Simulation summary

With PBE, we obtain for TiIrSi₂ (P4/mmm, no. 123) an average DOS within approximately ±0.2 eV of the Fermi level of 0.531 states/eV per atom and a ⟨vF⟩ of 4.226 10⁵ m/s.

Calculations on Hf₄CN₃ (Cmmm, no. 65) with LDA yield an average DOS within approximately ±0.2 eV of the Fermi level of 0.275 states/eV per atom.

With PBEsol, we obtain for CrNbO₄ (Cmmm, no. 65) an average DOS within approximately ±0.2 eV of the Fermi level of 0.195 states/eV per atom, a spin polarisation of the electronic states near the Fermi level of 83.41 % and a maximum atom-resolved spin moment of 2.677 Bohr magnetons.

Calculations on B2 CoFe (Pm3̄m, no. 221) with LDA yield an average DOS within approximately ±0.2 eV of the Fermi level of 0.849 states/eV per atom, a ⟨vF⟩ of 3.388 10⁵ m/s, a spin polarisation of the electronic states near the Fermi level of -62.11 % and a maximum atom-resolved spin moment of 2.626 Bohr magnetons. Measurements on it find an ordered moment of 3 μB (CuZn type, for Fe, ordered state).

With PBEsol, we obtain for HfZr2C2N (P3m1) an average DOS within approximately ±0.2 eV of the Fermi level of 0.170 states/eV per atom, a Drude plasma energy ħω_p averaged over directions of 5.218 eV, a free-carrier plasma energy in the ab plane of 5.653 eV, an ωp ∥ c of 4.217 eV, a direction-averaged resistivity scaling figure of merit (ρ0λ) of 15.54 10⁻¹⁶ Ω m² and a basal-plane resistivity scaling figure of merit (ρ0λ) of 13.26 10⁻¹⁶ Ω m².

Calculations on PbGe (I4̄m2, no. 119) with r²SCAN yield an average DOS within approximately ±0.2 eV of the Fermi level of 0.480 states/eV per atom and a ⟨vF⟩ of 12.09 10⁵ m/s.

With PBEsol, we obtain for PdIn3 (P63/mmc) (remark: doubtful) an average DOS within approximately ±0.2 eV of the Fermi level of 0.456 states/eV per atom.

With LDA, we obtain for Pd2Ni2GeSi3 (Pm) an average DOS within approximately ±0.2 eV of the Fermi level of 0.302 states/eV per atom.

Calculations on SnHgSeTe (Pmm2, no. 25) (-2% uniaxial strain along [001]) with WC yield an average DOS within approximately ±0.2 eV of the Fermi level of 0.211 states/eV per atom and a ⟨vF⟩ of 6.689 10⁵ m/s.

With PBEsol, we obtain for HfTa₂MoC₄ (R3m, no. 160) an average DOS within approximately ±0.2 eV of the Fermi level of 0.317 states/eV per atom.

With WC, we obtain for MoP (P6̄m2, no. 187) (at 4.5 GPa) an average DOS within approximately ±0.2 eV of the Fermi level of 0.371 states/eV per atom, a ⟨vF⟩ of 6.455 10⁵ m/s, a Drude plasma energy ħω_p averaged over directions of 5.644 eV, a free-carrier plasma energy in the ab plane of 5.334 eV, an ωp ∥ c of 6.218 eV and a direction-averaged resistivity scaling figure of merit (ρ0λ) of 10.94 10⁻¹⁶ Ω m².

Calculations on TiMoCN (P3m1, no. 156) (+0.5% uniaxial strain along [1-100]) with AM05 yield an average DOS within approximately ±0.2 eV of the Fermi level of 0.359 states/eV per atom, an E_strain of 0.392 meV per atom and a σ_uniaxial (tensile > 0) of 2.476 GPa.